Task: estimate the DFT-HSE06 result for an oxygen atom occupying a nitrogen lattice site in rhombohedral Ti2InN (R3m, #160) (site fraction 1/7) (remark: doubtful: the average over energy may be far from the value at the Fermi level itself, and can even change the other way).
Answer: density of electronic states g(E) within roughly 0.4 eV on either side of the Fermi level 0.362 states/eV per atom